Simulation summary

DD-PBE0 on HSE06 geometries predicts that Al on Si's site next to C on Si's site in beta-Si3N4 (P63/m) (charge 0, spin 1/2, about C1 symmetry, nucleus: Si with 4 N at 1.72 to 1.74 Å, 1.72 Å from the atom with the most spin, the lower in isotropic coupling's size of 2 such) (remark: the isotropic part lacks core polarization) has an isotropic ²⁹Si hyperfine coupling a of 29.7 MHz and an axial ²⁹Si hyperfine coupling b (A∥ = a + 2b) of -0.77 MHz. r²SCAN on HSE06 geometries gives a complex of a Sn substitutional and C at an interstitial site in c-silicon (charge +1, spin 1/2, about Cs symmetry, nucleus: Si with 4 Si at 2.33 to 2.36 Å, 3.39 Å from the atom with the most spin, mean of 2 alike) (remark: sensitive to the k-mesh; the isotropic part lacks core polarization) an isotropic ²⁹Si hyperfine coupling a of -25.9 MHz and an axial ²⁹Si hyperfine coupling b (A∥ = a + 2b) of -5.43 MHz. HSE06 predicts that a complex of a C atom occupying an O lattice site and Cu at an interstitial site in quartz (silicon dioxide) (P3<sub>2</sub>21) (charge +1, spin 1, about C1 symmetry, nucleus: Si with 3 O at 1.60 to 1.68 Å and 1 C at 1.79 Å, 1.79 Å from the atom with the most spin) (remark: the ground state is unsure; the isotropic part lacks core polarization) has an isotropic ²⁹Si hyperfine coupling a of 24.6 MHz and an axial ²⁹Si hyperfine coupling b (A∥ = a + 2b) of -1.12 MHz. r²SCAN on HSE06 geometries predicts that a complex of a C self-interstitial and H at an interstitial site in 4H-silicon carbide (4H polytype, charge 0, spin 1/2, about Cs symmetry, nucleus: Si with 4 C at 1.81 to 1.89 Å, 2.59 Å from the atom with the most spin, mean of 2 alike) (remark: the isotropic part lacks core polarization) has an isotropic ²⁹Si hyperfine coupling a of -90.0 MHz and an axial ²⁹Si hyperfine coupling b (A∥ = a + 2b) of -6.95 MHz. PBEsol on HSE06 geometries predicts that a complex of a B atom occupying a Ge lattice site and a Si vacancy in zincblende Si<sub>0.5</sub>Ge<sub>0.5</sub> (an ordered alloy, charge -1, spin 1, about C3v symmetry, nucleus: Si with 4 Ge at 2.40 to 2.41 Å, 6.17 Å from the atom with the most spin, mean of 3 alike) (remark: the ground state is unsure; the isotropic part lacks core polarization) has an isotropic ²⁹Si hyperfine coupling a of -5.77 MHz and an axial ²⁹Si hyperfine coupling b (A∥ = a + 2b) of -0.61 MHz. PBEsol on HSE06 geometries gives B on Si's site next to interstitial H in Si2N2O (Cmc21) (charge -1, spin 1/2, about C1 symmetry, nucleus: Si with 1 O at 1.63 Å and 3 N at 1.72 to 1.73 Å, 2.84 Å from the atom with the most spin) (remark: this charge is never the stable one; the isotropic part lacks core polarization) an isotropic ²⁹Si hyperfine coupling a of -1.60 MHz and an axial ²⁹Si hyperfine coupling b (A∥ = a + 2b) of -0.54 MHz.